DFT results

At the PBEsol level, Ta3W2Ru (space group P3m1) shows a bulk modulus of 267 GPa.